Task: estimate the r²SCAN result for InSb:Cd (F-43m, N_Cd = 2.3×10²⁰ cm⁻³, 1.56% of In sites) (periodic array of neutral dopants, at the undoped r2SCAN+rVV10 lattice, no spin-orbit coupling) (remark: not checked against measurements).
Answer: band velocity renormalization v/v_undoped at the Fermi surface (corrected for Brillouin-zone folding) 0.99, Bloch spectral weight of the unfolded band at the Fermi level EF 97 %, Cd-projected weight of the band at EF 0.9 % and pre-doping band weight on the replaced atom at EF 0.3 %

Task: estimate the TASK on r2SCAN geometries result for GaN (space group P6_3mc) doped with 6.1×10²⁰ cm⁻³ of Cl replacing 1.39% of the N atoms (periodic array of neutral dopants, at the undoped r2SCAN lattice, no spin-orbit coupling) (remark: not checked against measurements).
Answer: band velocity renormalization v/v_undoped at the Fermi surface (corrected for Brillouin-zone folding) 0.99, Bloch spectral weight of the unfolded band at the Fermi level EF 91 %, Cl-projected weight of the band at EF 0.3 % and pre-doping band weight on the replaced atom at EF 0.9 %

Q: What does TASK on r2SCAN geometries give for c-BN:Sn (F-43m) with Sn_B on 1.56% of B sites, 1.3×10²¹ cm⁻³ (periodic array of neutral dopants, at the undoped r2SCAN lattice, no spin-orbit coupling) (remark: not checked against measurements)?
A: The band velocity renormalization v/v_undoped at the Fermi surface (corrected for Brillouin-zone folding) is 0.95, the Bloch spectral weight of the unfolded band at the Fermi level EF is 95 %, the Sn-projected weight of the band at EF is 7.7 % and the pre-doping band weight on the replaced atom at EF is 0.9 %.

Task: estimate the TASK on r2SCAN geometries result for rhombohedral InGaZnO4 (R3m) with Y substituting for 11.1% of the Ga (1.4×10²¹ dopants per cm³) (crystal with Ga and Zn in separate layers, periodic array of neutral dopants, at the undoped r2SCAN lattice, no spin-orbit coupling) (remark: not checked against measurements).
Answer: doped-to-undoped conduction band velocity ratio at the filling level for one electron per dopant, corrected for supercell band folding 1, unfolded conduction-band spectral weight at the Fermi level expected for one electron per dopant 94 %, Y-derived fraction of the conduction band (CB) at the nominal Fermi level for one electron per impurity 1.0 % and wavefunction weight of the undoped conduction band on the replaced atom, at the nominal Fermi level for one electron per impurity atom 2.1 %

Task: estimate the r²SCAN result for InP:Al (F-43m, N_Al = 6.1×10²⁰ cm⁻³, 3.12% of In sites) (periodic array of neutral dopants, at the undoped r2SCAN+rVV10 lattice, no spin-orbit coupling) (remark: not checked against measurements).
Answer: doped-to-undoped conduction band velocity ratio at the filling level for one electron per dopant, corrected for supercell band folding 0.99, unfolded conduction-band spectral weight at the Fermi level expected for one electron per dopant 99 %, Al-derived fraction of the conduction band (CB) at the nominal Fermi level for one electron per impurity 0.8 % and wavefunction weight of the undoped conduction band on the replaced atom, at the nominal Fermi level for one electron per impurity atom 1.9 %

Task: estimate the r²SCAN result for rhombohedral InGaZnO4 (R3m) with Mn substituting for 11.1% of the Ga (1.4×10²¹ dopants per cm³) (crystal with Ga and Zn in separate layers, periodic array of neutral dopants, at the undoped r2SCAN lattice, no spin-orbit coupling) (remark: not checked against measurements).
Answer: doped-to-undoped conduction band velocity ratio at the filling level for one electron per dopant, corrected for supercell band folding 0.97, unfolded conduction-band spectral weight at the Fermi level expected for one electron per dopant 95 %, Mn-derived fraction of the conduction band (CB) at the nominal Fermi level for one electron per impurity 2.5 % and wavefunction weight of the undoped conduction band on the replaced atom, at the nominal Fermi level for one electron per impurity atom 1.8 %

Task: estimate the LAK on r2SCAN geometries result for ZnSe:Br (F-43m, N_Br = 3.4×10²⁰ cm⁻³, 1.56% of Se sites) (periodic array of neutral dopants, at the undoped r2SCAN lattice, no spin-orbit coupling) (remark: not checked against measurements).
Answer: band velocity renormalization v/v_undoped at the Fermi surface (corrected for Brillouin-zone folding) 0.99, Bloch spectral weight of the unfolded band at the Fermi level EF 97 %, Br-projected weight of the band at EF 1.3 % and pre-doping band weight on the replaced atom at EF 0.9 %

Q: What does r²SCAN give for AlAs:Si (F-43m, [Si] = 1.4×10²¹ cm⁻³, 6.25% of the As sublattice) (periodic array of neutral dopants, at the undoped r2SCAN lattice, no spin-orbit coupling) (remark: not checked against measurements; the mass is rough, as the band is strongly mixed)?
A: The band velocity renormalization v/v_undoped at the Fermi surface (corrected for Brillouin-zone folding) is 1.03.

Q: What does LAK on r2SCAN geometries give for MgZnO2 (Pmc21) with Ga on 12.5% of the Mg sites (2.6×10²¹ cm⁻³) (ordered alloy, periodic array of neutral dopants, at the undoped r2SCAN lattice, no spin-orbit coupling) (remark: not checked against measurements)?
A: The band velocity renormalization v/v_undoped at the Fermi surface (corrected for Brillouin-zone folding) is 0.99, the Bloch spectral weight of the unfolded band at the Fermi level EF is 93 %, the Ga-projected weight of the band at EF is 7.4 % and the pre-doping band weight on the replaced atom at EF is 1.1 %.

Q: What does r2SCAN on r2SCAN+rVV10 geometries give for WSe2 (2H polytype, P63/mmc) containing 5.0×10²⁰ Br atoms per cm³ on 1.56% of its Se lattice sites (bulk layered crystal, periodic array of neutral dopants, at the undoped r2SCAN+rVV10 lattice, no spin-orbit coupling) (remark: not checked against measurements; the mass is rough, as the band is strongly mixed)?
A: The band velocity renormalization v/v_undoped at the Fermi surface (corrected for Brillouin-zone folding) is 0.92.

Q: What does HSE06 on r2SCAN geometries give for P63mc 4H-SiC with 2.78% O occupancy of the C sublattice (1.3×10²¹ cm⁻³) (periodic array of neutral dopants, site beside 4 Si (quasi-cubic), at the undoped r2SCAN lattice, site symmetry m, no spin-orbit coupling) (remark: not checked against measurements; another form is close in energy, and other methods may prefer it)?
A: The doped-to-undoped conduction band velocity ratio at the filling level for one electron per dopant, corrected for supercell band folding is 0.88, the unfolded conduction-band spectral weight at the Fermi level expected for one electron per dopant is 74 %, the O-derived fraction of the conduction band (CB) at the nominal Fermi level for one electron per impurity is 1.2 % and the wavefunction weight of the undoped conduction band on the replaced atom, at the nominal Fermi level for one electron per impurity atom is 1.3 %.

Task: estimate the LAK on r2SCAN geometries result for GaAs:Al (F-43m, N_Al = 6.9×10²⁰ cm⁻³, 3.12% of Ga sites) (periodic array of neutral dopants, at the undoped r2SCAN lattice, no spin-orbit coupling) (remark: not checked against measurements).
Answer: doped-to-undoped conduction band velocity ratio at the filling level for one electron per dopant, corrected for supercell band folding 0.99, unfolded conduction-band spectral weight at the Fermi level expected for one electron per dopant 99 %, Al-derived fraction of the conduction band (CB) at the nominal Fermi level for one electron per impurity 0.7 % and wavefunction weight of the undoped conduction band on the replaced atom, at the nominal Fermi level for one electron per impurity atom 1.9 %